Cu<sub>4</sub>AgNiCo<sub>6</sub> [Cm]; DFT-PBEsol; E<sub>mix</sub> (ref. Co<sub>3</sub>AgCu<sub>2</sub> and Co<sub>3</sub>NiCu<sub>2</sub>, both Amm2) 11.92 meV per atom; Voigt-Reuss-Hill Poisson ratio ν<sub>VRH</sub> 0.323; aggregate compressional wave velocity V<sub>P</sub> 5.559 km/s; transverse elastic wave velocity in the polycrystal 2.844 km/s; θ<sub>D</sub> from elastic constants 422.6 K